| crystal | space group | case | functional | remark | result |
|---|---|---|---|---|---|
| cubic vanadium nickel selenide VNi3Se4 | P-43m | - | GGA-PBEsol | - | softest optical mode frequency at q = 0 (negative if unstable) 76.81 cm-1 |
| Ti3In5 | Pmmm | - | HSE | - | softest optical mode frequency at q = 0 (negative if unstable) 79.42 cm-1 |
| CsK2LiCl4 | Cmmm | - | r2SCAN+D3(BJ) | doubtful | hole effective mass (harmonic mean over directions) 1.687 m_e |
| L12 CrPd3 | - | [110], [001] shear strain component = +2.25% | BLYP | not the ground state | net spin moment 0.77 Bohr magnetons per atom |
| SrCaSn2TeS3 | Pm | - | rev-vdW-DF2 | - | cell volume per atom 28.4 A^3/atom |
| monoclinic sodium europium bismuth sulfide Na3EuBi2S6 | C2/m | - | MACE-MPA-0 (machine-learned potential) | - | softest optical mode frequency at q = 0 (negative if unstable) 40.83 cm-1 |
| tetragonal intermetallic CaTi2Ir2 | I4/mmm | - | optB88-vdW | - | cell volume per atom 19.5 A^3/atom |
| stannite Cu2ZnGeS4 | I-42m | biaxially strained by -1% in the (001) plane | HSE | - | softest optical mode frequency at q = 0 (negative if unstable) 81.94 cm-1 |
| cubic ordered K1.75Na0.25Se | P-43m | - | GGA-PBEsol | - | electron effective mass m* 0.31 m_e |
| Cs5AuO2Te | P4/mmm | - | LDA | - | bulk modulus K 25 GPa |
| Hf3S2Se3Te | P3m1 | -2.4% biaxial strain in the (0001) plane | TASK | - | D(E) averaged from about 0.2 eV below to about 0.2 eV above E_F 0.149 states/eV per atom |
| tetragonal intermetallic Zn2Cu | P4/nmm | (001) plane strained biaxially by -3.6%, remaining dimensions unchanged | LDA | - | computed bandgap 0.00 eV |